Simulation summary

We ran r2SCAN on a neutral molybdenum monovacancy in hexagonal VMoN₂ (space group P6₃/mmc) (32-atom cell, μ_i = μ_i(pure element)) (remark: doubtful: it includes the strain energy of another functional's geometry) and found that its formation enthalpy is 1.7 eV.
We ran PBE on a neutral Ta vacancy (site 1 of 2) in HfTa4C5 (space group Immm) (30-atom cell, from the pure elements) and found that its formation enthalpy is 4.4 eV.
We ran PET-MAD-S 1.6 (machine-learned potential) on the neutral hydrogen interstitial in orthorhombic WMo₃Se₂Te₆ (space group Pmm2) (24-atom cell, μ_i = μ_i(pure element)) (remark: doubtful: it includes the strain energy of another functional's geometry) and found that its formation enthalpy is 0.3 eV.
When a neutral germanium monovacancy (site 3 of 3) in monoclinic Ge₃Si₁₁ (space group Cm) (56-atom supercell, Ge-rich conditions) is calculated with PBEsol, the formation enthalpy is 3.4 eV.
We ran PBEsol on a neutral nitrogen monovacancy (site 1 of 2) in β-silicon nitride (28-atom supercell, Si-rich conditions) and found that its formation enthalpy is 3.3 eV.
When a neutral aluminum monovacancy (site 3 of 3) in triclinic GaAl₃As₄ (space group P1) (32-atom cell, μ_i = μ_i(pure element)) is calculated with PET-OMAD-S (machine-learned potential), the formation enthalpy is 3.7 eV.
We ran PBE on a neutral arsenic monovacancy (site 1 of 2) in monoclinic Al₄As₂PSb (space group Pm) (32-atom cell, μ_i = μ_i(pure element)) and found that its formation enthalpy is 3.7 eV.
When a neutral boron-on-phosphorus antisite defect in c-boron phosphide (54-atom supercell, P-rich conditions) is calculated with SCAN (remark: doubtful: it includes the strain energy of another functional's geometry), the formation enthalpy is 4.8 eV.